TlRhSn$_{2}$S$_{6}$ (Cmcm, #63) by r²SCAN+rVV10 -> magnetic moment 0.00 μB per atom
niningerite (MgS) by HSE06 hybrid DFT -> magnetic moment 0.00 μB per atom
Rb$_{2}$TlYF$_{6}$ (Fm$\bar{3}$m, #225) by r²SCAN0 -> magnetic moment 0.00 μB per atom
Sr2CoO3Cl (P4/nmm) by r2SCAN meta-GGA -> magnetic moment 0.00 μB per atom